{"compound": "amorphous InGaZnO_x (In/Ga/Zn molar ratio 3/2/1)", "system": "H atom (of a hydroxyl; nearest O at 0.983 and 1.81 Å; its O has Ga at 2.04 Å (which has 5 O), In at 2.19 Å (6 O), In at 2.27 Å (4 O)) at interstitial H (charge -1; as a hydroxyl; nearest metals Ga at 2.5 Å, Ga at 2.6 Å, Ga at 2.6 Å, In at 2.8 Å and In at 2.8 Å)", "method": "HSE06 on r2SCAN geometries", "remark": "such values missed their lab check, which had only other elements; a learned potential made the glass; it may ionize in a larger cell; metals trap two of the electrons, and in HSE06 such forms are almost never as stable as charge +1; includes a lasting rearrangement of the glass", "quadrupole coupling C_Q of ²H [MHz]": 0.237, "field-gradient asymmetry η": 0.04}
{"compound": "amorphous InGaZnO_x (In/Ga/Zn molar ratio 2/1/2)", "system": "H atom (neighbours Zn at 1.67 Å (which has 3 O), Zn at 1.68 Å (4 O); nearest O at 2.56 and 2.63 Å) at interstitial H (charge -1; as H on metal; nearest metals Zn at 1.7 Å, Zn at 1.7 Å, In at 3.2 Å, In at 3.2 Å and Zn at 3.5 Å)", "method": "LAK on r2SCAN geometries", "remark": "such values missed their lab check, which had only other elements; a learned potential made the glass; usually not the lowest form at this charge; the sign means little, as η is near 1", "quadrupole coupling C_Q of ²H [MHz]": 0.045, "field-gradient asymmetry η": 0.93}
{"compound": "non-crystalline In-Zn oxide of metal composition In:Zn = 2:1", "system": "H atom (neighbours In at 1.87 Å (which has 5 O), In at 1.92 Å (4 O); nearest O at 2.59 and 2.59 Å) at interstitial H (charge -1; as H on metal; nearest metals In at 1.9 Å, In at 1.9 Å, In at 2.5 Å, In at 3.1 Å and In at 3.4 Å)", "method": "r²SCAN", "remark": "such values missed their lab check, which had only other elements; a learned potential made the glass; the structure isn't a minimum in HSE06; usually not the lowest form at this charge; includes a lasting rearrangement of the glass", "quadrupole coupling C_Q of ²H [MHz]": -0.037, "field-gradient asymmetry η": 0.79}
{"compound": "amorphous In-Ga-Zn oxide (In:Ga:Zn = 2:3:1)", "system": "H atom (of a hydroxyl; nearest O at 0.970 and 1.99 Å; its O has Zn at 1.96 Å (which has 4 O), Zn at 2.13 Å (5 O)) at interstitial H (charge -1; as a hydroxyl; nearest metals Zn at 2.3 Å, Zn at 2.4 Å, Ga at 2.5 Å, Ga at 2.6 Å and Zn at 2.7 Å)", "method": "LAK on r2SCAN geometries", "remark": "such values missed their lab check, which had only other elements; a learned potential made the glass; metals trap two of the electrons, and in HSE06 such forms are almost never as stable as charge +1", "quadrupole coupling C_Q of ²H [MHz]": 0.282, "field-gradient asymmetry η": 0.06}
{"compound": "amorphous In-Ga oxide (In:Ga = 1:2)", "system": "H atom (of a hydroxyl; nearest O at 0.979 and 1.85 Å; its O has In at 2.17 Å (which has 5 O), In at 2.19 Å (6 O)) at an O vacancy holding two H (charge +2; as one H on metal and a hydroxyl; the missing O was bonded to 2 Ga; nearest metals Ga at 1.8 Å, Ga at 2.0 Å, Ga at 2.7 Å, In at 3.3 Å and In at 3.5 Å)", "method": "HSE06 on r2SCAN geometries", "remark": "such values missed their lab check, which had only other elements; a learned potential made the glass", "quadrupole coupling C_Q of ²H [MHz]": 0.252, "field-gradient asymmetry η": 0.06}
{"compound": "amorphous InGaZnO_x (In/Ga/Zn molar ratio 5/1/3)", "system": "H atom (of a hydroxyl; nearest O at 0.994 and 1.68 Å; its O has Ga at 1.97 Å (which has 4 O), In at 2.16 Å (5 O), Zn at 2.35 Å (5 O)) at interstitial H (charge +1; as a hydroxyl; nearest metals Ga at 2.3 Å, In at 2.5 Å, Ga at 2.8 Å, In at 2.9 Å and Zn at 3.0 Å)", "method": "LAK on r2SCAN geometries", "remark": "such values missed their lab check, which had only other elements; a learned potential made the glass; includes a lasting rearrangement of the glass", "quadrupole coupling C_Q of ²H [MHz]": 0.208, "field-gradient asymmetry η": 0.11}
{"compound": "amorphous InGaZnO_x (In/Ga/Zn molar ratio 10/1/1)", "system": "H atom (neighbours In at 1.82 Å (which has 4 O), Zn at 2.16 Å (4 O); nearest O at 2.61 and 2.64 Å) at interstitial H (charge -1; as H on metal; nearest metals In at 1.8 Å, Zn at 2.2 Å, In at 2.8 Å, In at 3.2 Å and In at 3.2 Å)", "method": "HSE06 on r2SCAN geometries", "remark": "such values missed their lab check, which had only other elements; a learned potential made the glass; usually not the lowest form at this charge; includes a lasting rearrangement of the glass", "quadrupole coupling C_Q of ²H [MHz]": 0.049, "field-gradient asymmetry η": 0.17}
{"compound": "amorphous In-Ga oxide (In:Ga = 3:1)", "system": "H atom (of a hydroxyl; nearest O at 0.974 and 1.93 Å; its O has Ga at 2.11 Å (which has 6 O), In at 2.27 Å (6 O), In at 2.57 Å (6 O)) at interstitial H (charge +1; as a hydroxyl; nearest metals Ga at 2.4 Å, In at 2.6 Å, In at 2.7 Å, In at 2.8 Å and In at 3.1 Å)", "method": "r²SCAN", "remark": "such values missed their lab check, which had only other elements; a learned potential made the glass", "quadrupole coupling C_Q of ²H [MHz]": 0.268, "field-gradient asymmetry η": 0.02}
{"compound": "amorphous InGaZnO_x (In/Ga/Zn molar ratio 1/2/1)", "system": "H atom (of a hydroxyl; nearest O at 0.972 and 2.10 Å; its O has Ga at 1.96 Å (which has 5 O), Ga at 2.22 Å (5 O), In at 2.29 Å (4 O)) at interstitial H (charge -1; as a hydroxyl; nearest metals Ga at 2.5 Å, Ga at 2.5 Å, Ga at 2.8 Å, In at 2.8 Å and In at 3.0 Å)", "method": "r²SCAN", "remark": "such values missed their lab check, which had only other elements; a learned potential made the glass; it may ionize in a larger cell; metals trap two of the electrons, and in HSE06 such forms are almost never as stable as charge +1; includes a lasting rearrangement of the glass", "quadrupole coupling C_Q of ²H [MHz]": 0.276, "field-gradient asymmetry η": 0.00}
{"compound": "non-crystalline In-Zn oxide of metal composition In:Zn = 1:3", "system": "H atom (of a hydroxyl; nearest O at 0.974 and 2.15 Å; its O has Zn at 2.05 Å (which has 4 O), In at 2.23 Å (6 O), In at 2.27 Å (4 O)) at interstitial H (charge -1; as a hydroxyl; nearest metals In at 2.6 Å, Zn at 2.7 Å, In at 2.7 Å, Zn at 2.9 Å and Zn at 2.9 Å)", "method": "LAK on r2SCAN geometries", "remark": "such values missed their lab check, which had only other elements; a learned potential made the glass; it may ionize in a larger cell; metals trap two of the electrons, and in HSE06 such forms are almost never as stable as charge +1; includes a lasting rearrangement of the glass", "quadrupole coupling C_Q of ²H [MHz]": 0.274, "field-gradient asymmetry η": 0.02}
{"compound": "non-crystalline Ga-Zn oxide of metal composition Ga:Zn = 1:5", "system": "H atom (neighbours Zn at 1.61 Å (which has 3 O), Zn at 1.76 Å (4 O); nearest O at 2.60 and 2.71 Å) at interstitial H (charge -1; as H on metal; nearest metals Zn at 1.6 Å, Zn at 1.8 Å, Zn at 3.1 Å, Zn at 3.2 Å and Ga at 3.3 Å)", "method": "LAK on r2SCAN geometries", "remark": "such values missed their lab check, which had only other elements; a learned potential made the glass; usually not the lowest form at this charge", "quadrupole coupling C_Q of ²H [MHz]": 0.092, "field-gradient asymmetry η": 0.02}
{"compound": "amorphous In-Ga-Zn oxide (In:Ga:Zn = 4:1:1)", "system": "H atom (neighbours In at 1.87 Å (which has 5 O), In at 2.04 Å (4 O); nearest O at 2.60 and 2.70 Å; H at 2.28 Å) at an O vacancy holding two H (charge 0; as two H on metals; the missing O was bonded to 4 In; nearest metals In at 2.1 Å, In at 2.2 Å, In at 2.3 Å, In at 2.4 Å and Ga at 3.2 Å)", "method": "LAK on r2SCAN geometries", "remark": "such values missed their lab check, which had only other elements; a learned potential made the glass", "quadrupole coupling C_Q of ²H [MHz]": 0.059, "field-gradient asymmetry η": 0.07}